| crystal | space group | case | method | remark | result |
|---|---|---|---|---|---|
| amorphous mixed oxide of indium, gallium and zinc in the atomic proportions 1:3:2 | - | O atom (bonded to 2 Ga and 1 Zn; to 3 Ga and 1 Zn without the defect; 2.90 Å from the defect) at interstitial H (charge -1; as a hydroxyl; nearest metals Zn at 2.2 Å, Ga at 2.5 Å, Ga at 2.7 Å, In at 2.8 Å and Ga at 3.0 Å) | r2SCAN | such values missed their lab check; a learned potential made the glass; it may ionize in a larger cell; metals trap two of the electrons, and in HSE06 such forms are almost never as stable as charge +1; includes a lasting rearrangement of the glass; the sign means little, as η is near 1 | quadrupole coupling C_Q of ¹⁷O 4.09 MHz; field-gradient asymmetry η 0.95 |
| aqueous oxidation of the Si-C bond of Si(OH)3-CH2SiH3 (a cluster model of SiC or SiCO) by H2O2 | - | 1 M etchant, +3 explicit H2O, multi-step oxidation | LC-ωPBE-D3(BJ)/SMD//B3LYP-D4 | this method missed its lab check | Gibbs energy barrier at 25 °C (largest rise from the reactants or any minimum reached first) 184.9 kJ/mol; log10 of the Eyring rate per bond in s⁻¹ (25 °C, 1 mol/L of etchant) -19.6 |
| clean Co(0001) surface | - | C atom (in C3H7ClSi; bonded to 3 H and C) of reacted Si(nPr)Cl3 (split into C3H7ClSi (on Co) and 2 × Cl (on Co)), adsorbate coverage of 1.19 per nm² | r2SCAN ΔSCF on r2SCAN+rVV10 geometries | its lab check passed, but had no case like this; other products may be lower; the hole is probably overscreened in this small cell; a charge-transfer final state, so the main line may lie higher | core-level C 1s binding energy (from the Fermi level, calibrated to one measured line) 285.27 eV |
| amorphous SiO2 with 4.1 OH per nm² | - | F atom (in a molecule with no bond to the surface; bonded to Cl) of intact adsorbed ClF3, coverage 0.69 per nm² | PBEsol ΔSCF on r2SCAN+rVV10 geometries | its lab check passed, but had no case like this; one small patch, and a learned potential made the glass; the surface is metastable, as it has a lower form; less sure, as electrons probably drifted into a level that the hole pulls down | core-level F 1s binding energy (from the vacuum level of the adsorbate-free surface, calibrated to one measured line) 692.94 eV |
| 3L MoSe2 (AbA-BcB-CaC) | - | stacking listed bottom to top, anions in uppercase, symmetric dual-gate doping, electronic temperature 300 K, fixed atomic positions | r2SCAN+rVV10 | not checked against measurements | share of the carriers on layer 1 from the bottom with 1×10¹³ electrons per cm² 0.40; share of the carriers on layer 2 from the bottom with 1×10¹³ electrons per cm² 0.41; share of the carriers on layer 3 from the bottom with 1×10¹³ electrons per cm² 0.18; share of the carriers on layer 1 from the bottom with 3×10¹³ electrons per cm² 0.40; share of the carriers on layer 2 from the bottom with 3×10¹³ electrons per cm² 0.35; share of the carriers on layer 3 from the bottom with 3×10¹³ electrons per cm² 0.25 |
| gaseous Mo(C2Me2)(CO)4 | - | name: (2-butyne)tetracarbonylmolybdenum | PBE0-D3(BJ)//ωB97X-D3(BJ) | not checked against measurements | vertical ionization energy 7.54 eV; adiabatic ionization energy 7.33 eV; vertical electron affinity 0.61 eV; adiabatic electron affinity 0.91 eV; anion vertical detachment energy 1.73 eV |
| low-density amorphous InGaZnO4 (4.75 g/cm³) | - | In atom (neighbours O at 2.01, 2.06, 2.07 and 2.10 Å; nearest metal Zn at 3.25 Å; 4.76 Å from the defect) at an O vacancy (charge +1; the missing O was bonded to 2 In and 1 Ga; nearest metals Ga at 1.7 Å, In at 2.3 Å, In at 2.3 Å, Ga at 3.3 Å and Zn at 3.3 Å) | LAK on r2SCAN geometries | a learned potential made the glass; this form is never the stable one in HSE06 | net s spin on the atom (in its PAW sphere) 0.006 electrons; net p spin on the atom (in its PAW sphere) 0.003 electrons; net d spin on the atom (in its PAW sphere) 0.001 electrons |
| oxygen vacancy near the a-HfO2/a-InGaZnO4 interface | - | 1.1 Å into the amorphous HfO2 from interface 1, total charge +2, reaction: H in the O vacancy + H on a nearby anion → the vacancy + H2 | HISS | one path at one site in one model; the H2 is bound to the site; not checked against measurements | forward barrier 0.76 eV; reverse barrier 0.08 eV; reaction energy (final less initial state) 0.68 eV |
| CoAl (cobalt aluminide) | Pm-3m | unsupported (111) film with a thickness of 0.73 nm, made, 9-atomic-layer slab, Al termination on both surfaces, 300 K, current ∥ [1-21] | PBEsol | not checked against measurements | ballistic conductance per width (Fermi level shifted by -0.2 eV) 8.27 G₀/nm; ballistic conductance per width (Fermi level shifted by -0.1 eV) 7.68 G₀/nm; ballistic conductance per width (Fermi level shifted by +0.1 eV) 6.39 G₀/nm; ballistic conductance per width (Fermi level shifted by +0.2 eV) 6.05 G₀/nm |
| gaseous In(OMe)3 | - | name: trimethoxoindium | B2GP-PLYP-D3(BJ)//ωB97X-D3(BJ) | not checked against measurements | vertical ionization energy 10.02 eV; adiabatic ionization energy 8.99 eV; vertical electron affinity 0.32 eV; adiabatic electron affinity 1.47 eV; anion vertical detachment energy 2.60 eV |
| gas-phase protonolysis TS for SiH2Cl2 + (CH3)3CNH2 → SiH2ClNHC(CH3)3 + HCl | - | S = 0 pathway | ωB97X-D3(BJ) | - | H-Cl distance (forming bond) 1.63 Å; H-Cl Mayer bond order (forming bond) 0.53 |
| single O_Al defect 2.3 Å beneath the Al-terminated (001) surface of θ-CuAl2 | - | off-site relaxation of O | r2SCAN+rVV10 on rescaled rev-vdW-DF2 geometries | the same calculation in rev-vdW-DF2 missed its lab check on pure metals; metastable, as the impurity lies lower away from the site | substitution energy (O taken from gaseous H2O minus H2, Al returned to solid Al) -0.47 eV; segregation energy (from the like site 4.7 Å deep, negative if this site is favored) 0.10 eV |
| wurtzite AlN doped with Mg on 12.5% of cation sites and charge-compensated by vacancies on 4.17% of the N sites | - | fully relaxed, single Al42Mg6N46 SQS | PBEsol | the same calculation in r2SCAN+rVV10 missed its lab check | electromechanical coupling kt² 11.0 % |
| clean W(110) surface | - | reaction [CH3S]* + MoCl5 → Cl* + [CH3S]MoCl4* at a full inhibitor layer of methanethiol (bound by MeSH → CH3S* + ½ H2; 8.1 per nm²), A = 1.48 nm², P = 10 Pa | transition-state theory on rev-vdW-DF2//r2SCAN+rVV10 | not checked against measurements; a lower path may exist; a product has no bond to the surface, and might desorb; each molecule is taken to wait as the bound ion; from a constrained structure, not a true saddle; the adsorbed precursor is ionized, so this holds only at about one per cell; with estimated vibrations | log10 of the net rate per site in s⁻¹, ignoring competing reactions (250 °C) -14.8; log10 of the net rate per site in s⁻¹, ignoring competing reactions (400 °C) -9.2; log10 of the net rate per site in s⁻¹, ignoring competing reactions (550 °C) -7.6 |
| an isolated pair of neutral Hf and Bi atoms | - | lowest electronic state found, positive if the Bi end is positive | scalar-relativistic r2SCAN | - | dipole moment (1.6 Å apart) -0.27 D; dipole moment (1.8 Å apart) -1.76 D; dipole moment (2 Å apart) -2.65 D; dipole moment (2.2 Å apart) -3.44 D; dipole moment (2.4 Å apart) -3.85 D |
| the Σ3 (110)/(114)[1-10] asymmetric tilt grain boundary in fcc Ir | - | - | r2SCAN | this method missed its lab check | grain boundary energy 1.145 J/m²; excess volume per area 0.21 Å |
| amorphous In2O3 | - | O atom (neighbours In at 2.08 Å (which has 6 O), In at 2.13 Å (6 O), In at 2.27 Å (5 O), In at 2.29 Å (6 O)), defect-free, quenched sample 4, 1 eV broadening, energy scale calibrated to ZnO's measured peak | r2SCAN with half a core hole | not checked against measurements; a learned potential made the glass | peak cross-section of the O K-edge absorption (1st of 2 peaks) 1.31 Mb; peak cross-section of the O K-edge absorption (2nd of 2 peaks) 1.12 Mb |
| hexagonal La2O3 | P-3m1 | Hf on La's site next to a vacancy of La, in the lowest form on its migration path | PBEsol | a rival form or path lies close; not checked against measurements | lowest principal value of the elastic dipole (positive if it expands the crystal) (charge -2, Fermi level at the valence band top) -7.0 eV; middle principal value of the elastic dipole (positive if it expands the crystal) (charge -2, Fermi level at the valence band top) 0.0 eV; highest principal value of the elastic dipole (positive if it expands the crystal) (charge -2, Fermi level at the valence band top) 0.2 eV |
| gaseous In(O)Me | - | name: methyloxoindium | ωB97M-V without VV10//ωB97X-D3(BJ) | - | dipole moment 6.20 D |
| alpha-aluminum trifluoride | R-3c | Co interstitial (Co_i), under the most favourable growth conditions for the dopant, Δμ_Co = 0 eV relative to the elemental phase | r2SCAN with HSE06 band edges | a lower state may be missing; an unsure finite-size correction; not checked against measurements | formation energy with Fermi level at valence band top (charge +2) -7.51 eV; formation energy with Fermi level at valence band top (charge -3) 36.79 eV |
| gaseous PbMe4 | - | name: tetramethyllead | ωB97M-V//ωB97X-D3(BJ) | - | C 2p share of the orbital emptied by vertical ionization 68 %; Pb 6p share of the orbital emptied by vertical ionization 19 %; H 1s share of the orbital emptied by vertical ionization 7 %; root-mean-square radius of the orbital emptied by vertical ionization 2.0 Å |
| freestanding HfO2 membrane with (001) faces and 6 cation layers, derived from the polar oIII polymorph (Pca2_1) | - | polar axis [001], adsorbates: F⁻ (positive face) and H⁺ (negative face), 1 each per 26 Å² | one-shot HSE06 on r2SCAN+rVV10 orbitals and geometries | not checked against measurements; rough, as the bare film leaves this phase | energy change from the bare film (per pair of charges put on the faces, taking up HF, negative if favorable) -0.603 eV |
| oxygen vacancy with incorporated hydrogen near the interface between amorphous Al2O3 and the amorphous In3GaZn2O8 beneath it | - | distance from interface 2 into the amorphous Al2O3: 0.4 Å | TASK | one site in one model; one charge is only metastable; the passivant doesn't stay bonded at the defect; a nearby site is lower; a lower state of another sort isn't counted; includes a wider rearrangement of the stack; its depth differs with its charge; the same calculation in HSE06 missed its lab check | transition level above valence band of amorphous In3GaZn2O8 (+3/+2) 2.51 eV |
| FeB-type YPt | Pnma | r2SCAN-optimized geometry with lattice parameters b < c < a | r2SCAN | - | ballistic conductance per area (across the (111) plane) 0.466 ×10¹⁵ S/m² |